Task: estimate the ωB97M-V/C-PCM//B3LYP-D4 result for the Si–F bond-breaking reaction in the aqueous acid hydrolysis of Si(OH)3-F by H3O⁺ (1 further explicit water, etchant at 1 mol/L, associative path) (remark: this method missed its lab check; the change with temperature is unreliable; with so few waters the barrier may be far off).
Answer: per-bond log10 TST rate (rate in s⁻¹) for 1 M etchant at T = 80 °C -4.2 and per-bond log10 TST rate (rate in s⁻¹) for 1 M etchant at T = 160 °C -2.4